| formula | symmetry | system | method | remark | result |
|---|---|---|---|---|---|
| trinickel silicide | No. 221 | disorder due to antisite defects, long-range order parameter 0.74, where 1 is ordered and 0 random, begun with parallel moments, atoms at rest, averaged over directions, two spin channels in parallel | PBEsol + Kubo-Greenwood | not checked against measurements; spin mixing could raise it; unreliable and perhaps mostly an artifact, as the method gives even the perfect crystal a sizable resistivity; the host has few or slow carriers, so it may be off severalfold | residual resistivity 128 μΩ cm |
| germanium | No. 227 | Pb substituting for Ge at an undissociated screw dislocation, Burgers vector 1/2⟨110⟩, line along ⟨110⟩, core structure: glide set, reconstructed with a double period, one defect per 16.1 Å of line | HSE06 on r2SCAN geometries | the same calculation in r2SCAN missed its lab check in Si; the clean core has a lower form, which was corrected for; an electronic state is unsure | binding energy to the dislocation (positive if they attract, charge 0) 0.32 eV |
| α-cristobalite SiO2(101) slab with single (Q3) silanols at a coverage of 4.9 nm⁻² | - | O atom (bonded to C and Al) of intact adsorbed Al(OEt)3, coverage 0.61 per nm² | PBEsol ΔSCF on r2SCAN+rVV10 geometries | not checked against measurements | core-level O 1s binding-energy shift (relative to O bonded to C and Al in gaseous Al(OEt)3) -0.66 eV |
| magnesium monoxide | - | point defect Ni_Mg, net spin 0 μB at charge +2 and 1 μB at charge +1 | HSE06 + one-dimensional multiphonon theory | other routes probably dominate; depends on where the coupling is taken; such values missed their lab check badly, and real capture can be far faster | direct multiphonon capture cross-section at 300 K (hole capture at charge +1) 2e-23 cm²; direct multiphonon capture cross-section at 150 K (hole capture at charge +1) 1.7e-24 cm²; direct multiphonon capture cross-section at 450 K (hole capture at charge +1) 8.2e-23 cm²; direct multiphonon capture coefficient at 300 K (hole capture at charge +1) 1.6e-16 cm³/s; activation energy of the capture cross-section near 300 K (hole capture at charge +1) 0.09 eV |